Simulation summary

rev-vdW-DF2 on r²SCAN+rVV10 geometries run on one O2 molecule on defect-free suspended single-layer InSe (remark: r2SCAN+rVV10 missed its lab check on the few such cases measured; bonds of the sheet break open; one such state, which may not be the lowest) finished: energy relative to the free gas (dissociated and chemisorbed) = -3.47 eV
r²SCAN+rVV10 run on one O2 molecule on free-standing monolayer h-BN with a ten-atom hole (two fused rings) whose 8 rim atoms each carry one H, the relaxed defect's two sides differ, and one is called the upper (remark: r2SCAN+rVV10 missed its lab check on the few such cases measured; the molecule can also react with the sheet) finished: energy relative to the free gas (at the transition state for passing through) = 0.049 eV, adsorption energy (in its physisorption well on the upper side, negative if bound) = -0.120 eV, barrier to pass through the sheet from its physisorption well on the upper side = 0.168 eV
RPBE-D3(0) on r²SCAN+rVV10 geometries run on one He atom on free-standing monolayer 1H-MoS2 with a vacancy of one Mo and all its six S neighbours (remark: r2SCAN+rVV10 missed its lab check on the few such cases measured; the empty opening is metastable; partly strain, at r2SCAN+rVV10's lattice constant) finished: energy relative to the free gas (at the transition state for passing through) = 0.39 eV, barrier to pass through the sheet from its physisorption well = 0.43 eV
r²SCAN+rVV10 run on one H2S molecule on free-standing monolayer 1H-MoS2 with a hole of one ring (three Mo and three S columns) (remark: r2SCAN+rVV10 missed its lab check on the few such cases measured; the empty sheet may be in a higher spin state; one such state, which may not be the lowest) finished: energy relative to the free gas (dissociated and chemisorbed) = -2.69 eV